TaRuRh2 intermetallic (Cmcm, orthorhombic) by rVV10 -> volume 15 Å³ per atom
Li2AgAsS4 (I-42m), (100) surface, 11.1 Å film by r2SCAN -> VBM depth below vacuum 6.2 eV
CsRbCuAuCl6 (I-4m2, tetragonal) by PBEsol (remark: doubtful: the gap is so narrow that the bands may be inverted) -> hole effective mass (harmonic mean over directions) 0.253 m_e
Zr2N (zirconium nitride) (I41/amd, tetragonal), (101)-oriented surface, 8.1 Å thick by r2SCAN -> surface energy γ 2.3 J m⁻²
TaSi2 (tantalum silicide) (P3212, trigonal), K substituting for Ta (KTa), 1 out of 9 by r2SCAN -> ΔE_sub 7.0 eV
CuAl8 (I4/mmm) by PBEsol (remark: without LO-TO splitting) -> highest phonon wavenumber at q = 0 (without LO–TO splitting) 318 cm⁻¹
Nb2CrCo intermetallic (P4/mmm, tetragonal) by HISS -> density of electronic states g(E) within roughly 0.4 eV on either side of the Fermi level 0.538 states/eV per atom
In3Al3As4Sb2 (Cm, monoclinic), Sn substituting for In (SnIn) (next to 2 As and 2 Sb), 1 out of 9 by HSE06 -> calculated widest DOS gap near the Fermi level EF 0.660 eV, calculated energy separation between the highest filled and lowest empty states 0.000 eV
Mn5ZnGa4 intermetallic (P4/mmm, tetragonal) by HSE06 (remark: doubtful: it includes the strain energy of another functional's geometry) -> heat of formation 0.0 eV atom⁻¹
Cu4Pd2Co8NiPt (I4/mmm, tetragonal) by MACE-MPA-0 (machine-learned potential) -> transverse elastic wave velocity in the polycrystal 2.849 km/s, Debye temperature (elastic) 412.2 K
Y4Ni2Ru2Ga intermetallic (Cm, monoclinic) by HSEsol -> density of electronic states g(E) within roughly 0.4 eV on either side of the Fermi level 0.504 states/eV per atom
Ca2FeN2 (calcium iron nitride) (C2/m, monoclinic) by HSE06 (remark: not the ground state) -> largest single-site spin moment (m_max) 1.943 Bohr magnetons
Sn3GeSi2 (Cm, monoclinic) by HSE06 (remark: doubtful: it includes the strain energy of another functional's geometry) -> heat of formation 0.1 eV atom⁻¹
La3YBi4 (Cmmm) by PET-OMat-S (machine-learned potential) -> heat of formation -1.0 eV atom⁻¹
Ti5Si3O (P63/mcm, hexagonal), Zr substituting for Ti (ZrTi) (8-fold site), 10% Zr doping by MS-B86bl -> density of electronic states g(E) within roughly 0.4 eV on either side of the Fermi level 0.524 states/eV per atom
Gd2Pd2In intermetallic (P4/mbm, tetragonal), (100)-oriented surface, 3.8 Å thick by HSE06 (remark: doubtful) -> density of electronic states g(E) within roughly 0.2 eV on either side of the Fermi level 0.582 states/eV per atom